Computed values

When BAlSb<sub>2</sub> in P-4m2 (under uniaxial strain of +1.2% in the [110] direction) is calculated with DFT (PBE), the lowest optical phonon frequency at Γ (imaginary shown as negative) is 73.58 cm-1.
We ran DFT (PBE) on AlB<sub>2</sub> (aluminum diboride) in P6/mmm (biaxially strained by -1.5% in the (0001) plane) and found that its lowest optical phonon frequency at Γ (imaginary shown as negative) is 310.1 cm-1.